Task: estimate the r2SCAN+rVV10 result for BiAuO$_5$S (space group P$\bar{4}$2$_1$m).
Answer: energy of formation -0.98 eV/atom

Task: estimate the DFT-r2SCAN result for Ga$_2$Mg$_3$O$_4$ (space group P2$_1$/m).
Answer: energy of formation -2.33 eV/atom

Q: What does DFT-r2SCAN give for the (0001) face of Fe$_4$MnNb$_2$Zr (space group R3m)?
A: The surface energy is 2.37 J/m2.

Task: estimate the r2SCAN+rVV10 result for Ge2Se5 (space group C2).
Answer: computed least direct gap 1.91 eV

Q: What does r2SCAN+rVV10 give for In$_2$GeSe$_5$ (space group R$\bar{3}$m)?
A: The energy of formation is -0.31 eV/atom.

Q: What does DFT-HSE06 give for Sn$_2$Pb$_2$RbCs$_3$ (space group Cc)?
A: The computed least direct gap is 1.32 eV.

Task: estimate the DFT-r2SCAN result for InMn$_3$Cs$_3$AsF$_9$ (space group C222).
Answer: density 5.12 g/cm³, energy above competing phases 79 meV/atom and cohesive energy 4.06 eV/atom

Q: What does r2SCAN+U give for Na14Cu2Os7Ta9O48 (space group R-3)?
A: The largest atomic moment is 1.24 μB, the magnetisation is 0.04 T, the size of the spin polarisation at Fermi level is 34 % and the lead of parallel spins over the best other order is -141 meV per magnetic atom.

Task: estimate the DFT-r2SCAN result for Zr$_4$YO$_9$ (space group P1).
Answer: density 5.77 g/cm³, energy above competing phases 83 meV/atom and cohesive energy 7.39 eV/atom

Task: estimate the r2SCAN+U result for Cu3WO5 (space group Cm).
Answer: volume 12.8 Å³/atom

Q: What does DFT-r2SCAN give for TaLi$_2$O$_3$ (space group P2$_1$/m)?
A: The volume is 9.5 Å³/atom.

Q: What does r2SCAN+rVV10 give for Zr$_2$YTe$_3$ (space group P$\bar{6}$2m)?
A: The computed band gap is 0.00 eV.

Task: estimate the DFT-HSE06 result for ZrCa$_2$S$_4$ (space group Pnma).
Answer: computed least direct gap 1.55 eV

Measurements on Zr (P63/mmc) find a cohesive energy of 6.34 eV per atom (sublimation enthalpy). Measurements on Zr (hexagonal, P63/mmc) find a density of 6.49 g/cm³.
Task: estimate the DFT-r2SCAN result for zirconium (space group Fm$\bar{3}$m).
Answer: density 6.49 g/cm³, cohesive energy 5.62 eV/atom and states at Fermi level 1.431 per eV per atom

Q: What does r2SCAN+rVV10 give for YErSeO$_6$ (space group P2$_1$2$_1$2$_1$) (remark: 4f levels left out)?
A: The computed least direct gap is 3.52 eV.

Q: What does DFT-r2SCAN give for Zr$_3$MnN$_5$ (space group Cm)?
A: The energy of formation is -1.38 eV/atom.

Q: What does DFT-r2SCAN give for Fe2RuGe7 (space group I4/mmm)?
A: The largest atomic moment is 1.00 μB, the magnetisation is 0.00 T, the size of the spin polarisation at Fermi level is 0.00 % and the lead of parallel spins over the best other order is -7 meV per magnetic atom.

Q: What does r2SCAN+U give for TiGaO$_3$ (space group C2/m)?
A: The energy of formation is -2.67 eV/atom.

Measurements on SnZnBaSe4 (orthorhombic) find a density of 5.081 g/cm³ (calculated from X-ray cell).
Task: estimate the DFT-r2SCAN result for SnZnBaSe$_4$ (space group Ama2).
Answer: density 4.94 g/cm³, energy above competing phases -18 meV/atom and cohesive energy 3.57 eV/atom

Task: estimate the DFT-r2SCAN result for Fe$_4$Hf$_4$Ge$_3$Si$_4$ (space group I4/mmm).
Answer: density 9.66 g/cm³, energy above competing phases -7 meV/atom, cohesive energy 5.51 eV/atom and states at Fermi level 0.43 per eV per atom

Q: What does DFT-r2SCAN give for AlFeTc$_2$ (space group P4/mmm)?
A: The volume is 13.4 Å³/atom.

Task: estimate the r2SCAN+U+rVV10 result for Bi2NiHfO6 (space group R-3m).
Answer: density 9.09 g/cm³ and energy above competing phases 195 meV/atom

Q: What does r2SCAN+rVV10 give for MnFeSe2I (space group C2/m)?
A: The volume is 25.9 Å³/atom.

In experiments on InN (P63mc), the density is 6.81 g/cm³ (298 K) and the cohesive energy is 3.86 eV per atom (heats of formation).
Q: What does DFT-r2SCAN give for wurtzite InN (space group P63mc) (no spin)?
A: The density is 6.86 g/cm³ and the cohesive energy is 3.69 eV/atom.